When tetragonal ZrCuP2 (P4/nmm) (at 3 GPa) is calculated with DFT (PBEsol), the density of states within about 0.2 eV of the Fermi level is 0.327 states/eV per atom. We ran DFT (PBEsol) on orthorhombic Cu3Sr2O5 (Immm) and found that its density of states within about 0.2 eV of the Fermi level is 0.496 states/eV per atom. We ran r2SCAN meta-GGA on NaCl-type ytterbium arsenide and found that its density of states within about 0.2 eV of the Fermi level is 2.587 states/eV per atom and its mean Fermi velocity is 1.894 10⁵ m/s. We ran MS-PBEl on orthorhombic NiPtMoMn (Pmmm) (remark: doubtful) and found that its density of states within about 0.2 eV of the Fermi level is 0.699 states/eV per atom, its mean Fermi velocity is 2.795 10⁵ m/s, its spin polarisation near the Fermi level is -33.21 % and its largest spin moment on one atom is 3.023 μB. When rhombohedral Au2AsSe (R-3m) (on the lattice of Au2SbSe) is calculated with DFT (PBEsol), the density of states within about 0.2 eV of the Fermi level is 0.506 states/eV per atom and the mean Fermi velocity is 7.671 10⁵ m/s. We ran r2SCAN meta-GGA on tetragonal CuMgSTe (P4/mmm) and found that its density of states within about 0.2 eV of the Fermi level is 0.413 states/eV per atom and its mean Fermi velocity is 4.965 10⁵ m/s. When rhombohedral Ni2Mn3RuFe2 (R3m) is calculated with r2SCAN meta-GGA (remark: doubtful), the density of states within about 0.2 eV of the Fermi level is 0.762 states/eV per atom, the spin polarisation near the Fermi level is -32.92 % and the largest spin moment on one atom is 3.756 μB. We ran r2SCAN meta-GGA on tetragonal Ti2AlAuO6 (P4/mmm) (at 6 GPa) (remark: doubtful: the average over energy may be far from the value at the Fermi level itself, and can even change the other way) and found that its density of states within about 0.2 eV of the Fermi level is 0.172 states/eV per atom.